Calculated properties

compound  space group  system  functional  remark  result
bare Ge(100), with buckled dimers (p(2×2))  -  O atom (bonded to O, and to Ge of the surface; one of 2 alike) of intact adsorbed O2, coverage 0.78 per nm²  PBEsol ΔSCF on r2SCAN+rVV10 geometries  not checked against measurements; at best metastable, as a reacted form is lower; less sure, as electrons probably drifted into a level that the hole pulls down  O 1s BE shift from O with 2 bonded H neighbors in H2O vapor -4.01 eV
uncovered (111) face of aluminum  -  O atom (in C6H5CoO; bonded to C) of the adsorbed product of the step CoCp(CO)2 → Co(C5H5)(CO)* + CO*, adsorbed at a surface density of 0.91 × 10¹⁴ per cm²  r2SCAN ΔSCF on r2SCAN+rVV10 geometries  not checked against measurements; the product may have lower forms  ΔEB(O 1s) + Φ(adsorbate-free surface), relative to gaseous (C5H5)Co(CO)2, O bonded to C -2.54 eV; initial-state part of the O 1s shift (relative to O bonded to C in gaseous CoCp(CO)2, after adding the adsorbate-free surface's work function) 0.19 eV; final-state (screening) part of the O 1s shift (relative to O bonded to C in gaseous CoCp(CO)2, after adding the adsorbate-free surface's work function) -2.73 eV
amorphous In-Zn-O with In:Zn = 5:1  -  O atom (of a hydroxyl; neighbours In at 2.16 Å (which has 6 O), In at 2.25 Å (5 O); H at 0.981 Å; 0.98 Å from the defect) at interstitial H (charge +1; as a hydroxyl; nearest metals In at 2.6 Å, In at 2.6 Å, In at 2.6 Å, In at 2.8 Å and In at 3.4 Å)  r2SCAN ΔSCF  a learned potential made the glass; without the cell's charged background, about 0.2 eV higher per unit of positive charge  core-electron binding energy shift ΔCEBE of O 1s from the O mean in the defect-free film 1.29 eV
HZO (HfZrO4)  Pc  substitutional Y on the Zr site next to substitutional Sr on the Hf site (Y_Zr–Sr_Hf), polar orthorhombic phase, Hf and Zr in alternate (001) planes, charge -1, atom: O with 1 O at 1.49 Å, 1 Hf at 2.08 Å, 1 Y at 2.24 Å and 1 Sr at 2.64 Å, 2.2 Å from the defect  HSE06 ΔSCF on r2SCAN geometries  such values missed their lab check  O 1s core-level shift relative to the same site in the perfect crystal 2.99 eV; ΔEB(O 1s) relative to the perfect-crystal O site average 2.75 eV
amorphous In-Zn-O with In:Zn = 1:1  -  O atom (neighbours Zn at 1.92 Å (which has 3 O), In at 2.21 Å (6 O), In at 2.22 Å (5 O), In at 2.48 Å (4 O); 2.47 Å from the defect) at an O vacancy holding one H (charge +1; as H on metal; the missing O was bonded to 1 In and 2 Zn; nearest metals Zn at 1.8 Å, In at 2.1 Å, Zn at 2.4 Å, Zn at 3.4 Å and Zn at 3.5 Å)  HSE06 ΔSCF on r2SCAN geometries  not checked against measurements; a learned potential made the glass; the structure isn't a minimum in HSE06; without the cell's charged background, about 0.2 eV higher per unit of positive charge  core-electron binding energy shift ΔCEBE of O 1s from the O mean in the defect-free film 0.14 eV
uncovered (111) face of palladium  -  O atom (bonded to 3 Pd of the surface) of adsorbed atomic O, adsorbed at a surface density of 0.95 × 10¹⁴ per cm²  r2SCAN ΔSCF on r2SCAN+rVV10 geometries  not checked against measurements  XPS chemical shift of O 1s vs. O bonded to 2 H in H2O(g) (adsorbate-free surface work function added) -5.18 eV; oxygen 1s chemical shift (initial-state part, relative to oxygen bonded to 2 H in H2O vapour, after adding the work function of the surface without adsorbates) 1.84 eV; final-state (FS) term of the O 1s CLS (ref. O bound to 2 H in H2O gas, adsorbate-free surface WF added) -7.02 eV
amorphous In-Ga-Zn oxide (In:Ga:Zn = 3:1:1)  -  O atom (neighbours Ga at 1.82 Å (which has 5 O), Ga at 1.85 Å (4 O), In at 2.47 Å (6 O); 2.35 Å from the defect) at an O vacancy with one H 2.8 Å away (charge -1; as H on metal; the missing O was bonded to 3 In; the metals nearest to the vacant site are In at 1.6 Å, In at 1.8 Å, In at 2.3 Å, In at 3.2 Å and Ga at 3.6 Å)  LAK ΔSCF on r2SCAN geometries  not checked against measurements; a learned potential made the glass; it may ionize in a larger cell; metals trap two of the electrons, and in HSE06 such forms are almost never as stable as charge +1; without the cell's charged background, about 0.2 eV higher per unit of positive charge  core-electron binding energy shift ΔCEBE of O 1s from the O mean in the defect-free film -0.12 eV
amorphous phase of In-Ga-Zn-O with 1:4:1 cation stoichiometry  -  O atom (neighbours Ga at 1.80 Å (which has 3 O), Ga at 1.95 Å (5 O), Zn at 1.95 Å (4 O); 2.7 Å from the defect) at an O vacancy (charge +2; the missing O was bonded to 1 In, 1 Ga and 1 Zn; nearest metals Ga at 2.4 Å, Zn at 2.6 Å, In at 2.6 Å, Ga at 2.8 Å and Ga at 2.9 Å)  HSE06 ΔSCF on r2SCAN geometries  not checked against measurements; a learned potential made the glass; without the cell's charged background, about 0.2 eV higher per unit of positive charge  core-electron binding energy shift ΔCEBE of O 1s from the O mean in the defect-free film 0.87 eV
SiO2 on polar 4H-SiC surfaces  -  O atom (bonded to 2 Si at 1.60 to 1.76 Å with an angle of 116°; 2.9 Å from the defect's centre; 0.4 Å into the amorphous SiO2 from the interface at the C face (000-1) of 4H-SiC) at a Si vacancy (charge -1; spin moment 1 μB; 1.4 Å into the 4H-SiC from the interface at the C face (000-1) of 4H-SiC) in a stack  r2SCAN ΔSCF on HSE06 geometries  atoms' shifts narrowly missed their lab check; one small model of the interface; the mean of any spin-split line; atoms move off their sites  XPS binding-energy shift of O 1s from the same atom's defect-free value -1.88 eV
amorphous Ga-Zn-O with Ga:Zn = 2:1  -  O atom (neighbours Ga at 1.84 Å (which has 4 O), Ga at 1.90 Å (4 O), Ga at 1.93 Å (4 O); 2.56 Å from the defect) at an O vacancy holding one H (charge +1; as H on metal; the missing O was bonded to 2 Ga and 1 Zn; nearest metals Ga at 1.9 Å, Zn at 2.0 Å, Ga at 2.5 Å, Ga at 2.5 Å and Zn at 3.5 Å)  r2SCAN ΔSCF  not checked against measurements; a learned potential made the glass; includes a lasting rearrangement of the glass; without the cell's charged background, about 0.2 eV higher per unit of positive charge  core-electron binding energy shift ΔCEBE of O 1s from the O mean in the defect-free film 0.99 eV
zirconium orthosilicate (ZrSiO4)  I4_1/amd  substitutional Y on the Zr site next to substitutional P on the Si site (Y_Zr–P_Si), charge 0, atom: O with 1 P at 1.53 Å, 1 Zr at 2.23 Å and 1 Y at 2.44 Å, 1.5 Å from the defect  PBEsol ΔSCF on r2SCAN geometries  such values missed their lab check  O 1s XPS chemical shift relative to the defect-free host 0.85 eV
amorphous In-Ga-O with In:Ga = 1:1  -  O atom (neighbours Ga at 1.96 Å (which has 4 O), Ga at 2.00 Å (4 O), In at 2.15 Å (5 O), In at 2.23 Å (6 O); 2.98 Å from the defect) at an O vacancy (charge +2; the missing O was bonded to 1 In and 2 Ga; nearest metals In at 2.2 Å, Ga at 2.4 Å, Ga at 2.8 Å, In at 2.9 Å and In at 3.4 Å)  r2SCAN ΔSCF  not checked against measurements; a learned potential made the glass; includes a lasting rearrangement of the glass; without the cell's charged background, about 0.2 eV higher per unit of positive charge  core-electron binding energy shift ΔCEBE of O 1s from the O mean in the defect-free film 1.06 eV